| Crystal | Symmetry | Case | Method | Remark | Bulk modulus [GPa] |
|---|---|---|---|---|---|
| MoTa2Si2C5 | P3m1 | P3m1-ordered, unlike-pair fraction 36% | PET-OMAD-S (machine-learned potential) | - | 211 |
| GeWF6 | R-3 | - | DFT (PBEsol) | - | 12 |
| scandium oxide bromide (ScOBr) | Pmmn | - | rVV10 | - | 40 |
| InMnTiC | P63mc | - | SevenNet-0 (machine-learned potential) | - | 88 |
| PtSn2HfS8 | C2/m | - | PET-OMAD-S (machine-learned potential) | - | 38 |
| NiHf2Si2 | C2/m | - | PET-OMat-S (machine-learned potential) | - | 166 |
| Al2NbW3N2 | P3m1 | - | PET-MAD-S 1.6 (machine-learned potential) | - | 223 |
| CrCoFe6 | I4/mmm | - | r2SCAN meta-GGA | doubtful | 155 |
| Ni7Sb | Fm-3m | - | PET-OMat-S (machine-learned potential) | - | 178 |
| FeMo3 | Pm-3n | constrained to the V3Fe lattice | HSE06 hybrid DFT | - | 528 |
| AlPdTi | P63/mmc | - | PET-OMat-S (machine-learned potential) | - | 138 |
| Tl2PbSe2O8 | R-3m | - | SevenNet-0 (machine-learned potential) | - | 11 |